DFT results

Pt2Pd3 (C2/m, No. 12), (1 0 0) surface plane, 4.0 Å thick film by MACE-MPA-0 (machine-learned potential) => surface energy per unit area 1.56 J m⁻²
Pb4SnSeTe3S (Imm2) by B3LYP (remark: doubtful: it includes the strain energy of another functional's geometry) => mixing enthalpy with respect to Imm2 Pb4SnSeTe4 and Imm2 Pb4SnSeS4 24.25 meV atom⁻¹
Hf2TiCN2 (P3m1, No. 156), neutral V_Hf (next to 6 N), 24-atom cell, μi = μi(pure element) by PET-OMat-S (machine-learned potential) => ΔEf 3.24 eV
MoP2 (C2/m) by MACE-MPA-0 (machine-learned potential) => lowest optical phonon frequency at Γ (imaginary shown as negative) 143.2 1/cm
WSeTe (P63mc) by r2SCAN+D3(BJ) => length of lattice vector a 3.414 angstrom, unit-cell edge length c 13.57 angstrom, density 9.466 g/cm³, mean nearest-neighbour distance 2.601 angstrom, mean interlayer distance 6.784 angstrom
B4PN3 (P-43m) by PBE => direction-averaged optical dielectric constant 6.098
Cu2O (Pn-3m, No. 224), (1 1 1) surface plane, 9.8 Å thick film by LDA => CBM depth below vacuum 4.21 eV; vs measured: Cu2O (cuprite, Pn-3m): electron affinity = 3.3 eV (approximate)
Li2GaAlO4 (C2/m), (010) surface, 5.7 Å film by PBEsol => ionization energy 6.18 eV
Rb (Im-3m), Ba substituting for Rb, 1 in 32 by rev-vdW-DF2 (remark: doubtful: it includes the strain energy of another functional's geometry) => energy of substitution 0.44 eV
RuNiGeSi (P21, No. 4) by PBEsol => lowest optical phonon frequency at Γ (imaginary shown as negative) 112.5 1/cm
WMoSi4 (C2/m), (100) surface, 11.7 Å film by PBE => near-Fermi-level density of states (DOS, window half-width ≈ 0.2 eV) 0.389 states/eV per atom
Zr2NbN3 (P-3m1, No. 164) by PBEsol => near-Fermi-level density of states (DOS, window half-width ≈ 0.2 eV) 0.376 states/eV per atom
Cd2SnS2Se (I4mm, No. 107), Al_Sn, 1 of 5 replaced by PBEsol => energy of substitution -1.18 eV
Pt4S2Se3Te3 (P3m1, No. 156), Sb_Te (site 2 of 3), 1 of 9 replaced by r2SCAN+rVV10 => near-Fermi-level density of states (DOS, window half-width ≈ 0.4 eV) 0.264 states/eV per atom
wurtzite GaP, (10-10) surface plane, 10.0 Å thick film by PBEsol => ionization energy 5.23 eV; vs measured: GaP (F-43m): ionisation energy = 5.83 eV (photothreshold)
Sc2AlIn3N6 (Cm, No. 8) by PBEsol => formation enthalpy -0.76 eV per atom
IrPtSi2 (P21/m), (001) surface, 18.1 Å film by SevenNet-0 (machine-learned potential) => surface energy per unit area 0.92 J m⁻²
Ga4Se3S (Cm, No. 8), two-dimensional structure, 1 layer thick by PET-OMAD-S+D3(BJ) (machine-learned potential) => energy of cleavage 0.47 J m⁻²
clinopyroxene MgGeO3 (C2/c), Li substituting for Mg (site 1 of 2), 25% Li by PBE => M_tot per cell 1 Bohr magnetons, largest atomic spin magnetic moment 0.343 Bohr magnetons
NbSiC2 (Pm), Ta substituting for Nb (site 1 of 5), 20% Ta by r2SCAN => length of lattice vector a 5.936 angstrom, b-axis length 3.207 angstrom, unit-cell edge length c 12.61 angstrom, mean dopant-site bond length (CN = 5) 2.151 angstrom, relative change in volume per atom -0.117 %
antifluorite Be2B (Fm-3m, No. 225), (1 1 1) surface plane, 7.9 Å thick film by PBE => mean nearest-neighbour distance 1.931 angstrom, z_max − z_min of the slab's atomic positions 6.020 angstrom, shortest interatomic distance d_min 1.915 angstrom
HfZrO4 (Pc), (010) surface, 10.1 Å film by PBE+rVV10L => ionization energy 7.08 eV
PtNiGeSi (Pmc21, No. 26), (0 1 0) surface plane, 11.9 Å thick film by PBE => work function Φ 4.68 eV
Ti3CN2 (C2/m, No. 12), (1 0 0) surface plane, 9.0 Å thick film by r2SCAN => work function Φ 3.57 eV